{"formula": "KHf2N3 (potassium hafnium nitride)", "sg": "I4/mmm", "case": "neutral nitrogen monovacancy (V_N)", "xc": "r2SCAN", "total magnetic moment change ΔM upon vacancy formation [μ_B]": 0.00}